Computed values

With DFT-r2SCAN, we obtain for CaY$_{2}$H$_{8}$ (calcium yttrium hydride) (Immm, #71) an electron mass (along a) of 0.59 m_e, an electron mass (along c) of 0.75 m_e and an electron mass (along b) of 1.5 m_e. Calculations on CoSO$_{4}$ (Pmn2$_{1}$, #31) with r2SCAN+U yield an electron mass (along c) of 24 m_e, an electron mass (along a) of 31 m_e and an electron mass (along b) of 48 m_e. With DFT-r2SCAN, we obtain for SrEu(CN$_{2}$)I$_{2}$ (Cm, #8) an electron mass (along b) of 0.47 m_e, an electron mass (at 14° from the normal to the ab plane) of 1.0 m_e and an electron mass (at 14° from a) of 1.7 m_e. Calculations on Li2CaTa2O7 (I4/mmm) with DFT-r2SCAN yield an electron mass (in the ab plane) of 0.31 m_e. With DFT-r2SCAN, we obtain for SrCuTeO6 (P312) an electron mass (in the ab plane) of 5.8 m_e and an electron mass (along c) of 20 m_e. With r2SCAN+U, we obtain for CaWF$_{5}$ (calcium tungsten fluoride) (P2$_{1}$/c, #14) an electron mass (along c) of 0.43 m_e, an electron mass (normal to the bc plane) of 0.82 m_e and an electron mass (along b) of 0.83 m_e. Calculations on FrK4H5 (C2/m) with r2SCAN+rVV10 yield an electron mass (along b) of 0.43 m_e, an electron mass (at 15° from [101]) of 0.64 m_e and an electron mass (at 4° from [10−1]) of 0.89 m_e. With DFT-r2SCAN, we obtain for Sr$_{3}$Ga$_{2}$N$_{4}$ (strontium gallium nitride) (C2/c, #15) an electron mass (along b) of 0.23 m_e, an electron mass (at 27° from c) of 0.25 m_e and an electron mass (at 2° from [101]) of 0.31 m_e. With DFT-r2SCAN, we obtain for Ag$_{2}$UO$_{2}$F$_{4}$ (C2/m, #12) an electron mass (along c) of 11 m_e. Calculations on Cs$_{3}$Y$_{3}$ZrSe$_{8}$ (cesium yttrium zirconium selenide) (R$\bar{3}$m, #166) with r2SCAN+rVV10 yield an electron mass (in the ab plane) of 0.58 m_e and an electron mass (along c) of 1.1 m_e. With DFT-r2SCAN, we obtain for RbTaF6 (R-3) an electron mass (in the ab plane) of 15 m_e and an electron mass (along c) of 16 m_e. With r2SCAN+rVV10, we obtain for Sr$_{2}$ScO$_{3}$Br (P4/nmm, #129) an electron mass (in the ab plane) of 0.43 m_e and an electron mass (along c) of 2.2 m_e. With r2SCAN+U+rVV10, we obtain for NaTl$_{2}$MnCl$_{6}$ (sodium thallium manganese chloride) (I4/m, #87) an electron mass (in the ab plane) of 3.3 m_e and an electron mass (along c) of 11 m_e. Calculations on Hg(HF$_{2}$)$_{2}$ (Fddd, #70) with DFT-r2SCAN yield an electron mass (along b) of 0.44 m_e, an electron mass (along a) of 0.49 m_e and an electron mass (along c) of 0.54 m_e. With DFT-r2SCAN, we obtain for Li2YReN4 (C2) an electron mass (at 22° from the normal to the ab plane) of 1.2 m_e, an electron mass (along b) of 1.4 m_e and an electron mass (at 2° from [10−1]) of 2.4 m_e. Calculations on CaLa$_{2}$Se$_{4}$ (calcium lanthanum selenide) (I$\bar{4}$2d, #122) with r2SCAN+rVV10 yield an electron mass (in the ab plane) of 0.85 m_e and an electron mass (along c) of 0.59 m_e. With r2SCAN+U, we obtain for RbFePaO5 (C2/c) an electron mass (at 14° from a) of 0.81 m_e, an electron mass (along b) of 0.85 m_e and an electron mass (at 14° from the normal to the ab plane) of 1.8 m_e. Calculations on Ca$_{3}$BiTe (calcium bismuth telluride) (Cmce, #64) with r2SCAN+rVV10 yield an electron mass (along c) of 0.47 m_e, an electron mass (along b) of 0.73 m_e and an electron mass (along a) of 1.1 m_e. With r2SCAN+U, we obtain for Li$_{3}$V$_{2}$(HPO$_{4}$)$_{2}$(PO$_{4}$)$_{2}$ (P1, #1) an electron mass (along a) of 2.9 m_e and an electron mass (at 12° from [011]) of 47 m_e. Calculations on Nb$_{2}$SiSe$_{4}$ (P2$_{1}$/c, #14) with r2SCAN+rVV10 yield an electron mass (along a) of 0.33 m_e, an electron mass (along b) of 0.55 m_e and an electron mass (normal to the ab plane) of 1.9 m_e. With DFT-r2SCAN, we obtain for Mg2Hg2RuO6 (C2/m) an electron mass (at 3° from c) of 1.1 m_e, an electron mass (along b) of 1.7 m_e and an electron mass (at 3° from the normal to the bc plane) of 4.6 m_e. Calculations on Fr$_{2}$PbCl$_{4}$ (francium lead chloride) (I4/mmm, #139) with r2SCAN+rVV10 yield an electron mass (in the ab plane) of 0.28 m_e and an electron mass (along c) of 3.9 m_e. Calculations on Cu$_{8}$Fe$_{2}$O$_{5}$(PO$_{4}$)$_{4}$ (C2, #5) with r2SCAN+U yield an electron mass (along b) of 6.2 m_e and an electron mass (along c) of 9.9 m_e. Calculations on Rb$_{2}$Ni$_{3}$PdF$_{12}$ (rubidium nickel palladium fluoride) (R$\bar{3}$m, #166) with r2SCAN+U yield an electron mass (in the ab plane) of 13 m_e and an electron mass (along c) of 4.3 m_e.